Calculated properties

PdCs2F7 (space group I4/mmm, #139)
functional: DFT-r2SCAN
density ρ: 4.49 g/cm^3
crystal binding energy relative to isolated atoms: 3.21 eV/atom

Fe2Ca7O10 (space group R-3m, #166)
functional: r2SCAN+U+rVV10
calculated lowest direct bandgap: 2.05 eV

double perovskite CrSr2SbO6 (space group I4/m, #87)
functional: r2SCAN+U
atomic volume: 12.2 A^3/atom

CdCs2F4 (space group I4/mmm, #139)
functional: DFT-HSE06
calculated E_g: 6.15 eV

HfLiON (space group I4_1md, #109)
functional: PBE0
magnetization M: 0.00 μB per atom

WO2 (space group P4_2/mnm, #136)
functional: r2SCAN+U
ΔE_f: -1.99 eV/atom
measured: WO2 (monoclinic, P21/c): formation enthalpy = -589.5 kJ/mol (298 K)

NiTaSi (space group P-62m, #189)
functional: DFT-PBE
density ρ: 10.87 g/cm^3
crystal binding energy relative to isolated atoms: 6.42 eV/atom
D(E_F): 0.86 per eV per atom

TlBiSe2 (space group R3m)
functional: r2SCAN+rVV10
atomic volume: 29.7 A^3/atom

TiN
functional: PBEsol, harmonic
lowest zone-centre optic phonon wavenumber calculated with PBEsol (negative when imaginary): 535 1/cm
PBEsol maximum zone-center phonon frequency without the nonanalytic term: 535 1/cm
lowest cell-doubling zone-boundary phonon frequency from PBEsol (imaginary frequencies given as negative): 198 1/cm
most negative phonon frequency (PBEsol, 0 if no imaginary modes): 0 1/cm
highest phonon frequency calculated with PBEsol: 606 1/cm
PBEsol mean phonon frequency ⟨ω⟩: 400 1/cm

CuTlS (space group P4/nmm, #129)
functional: r2SCAN+rVV10
density ρ: 8.11 g/cm^3
energy relative to competing phases: 19 meV atom⁻¹
crystal binding energy relative to isolated atoms: 3.52 eV/atom

V3BC2 (space group Cmcm, #63)
functional: DFT-PBE
magnetization M: 0.00 μB per atom

Pb8MnO (space group C2/m, #12)
functional: DFT-r2SCAN
atomic volume: 27.4 A^3/atom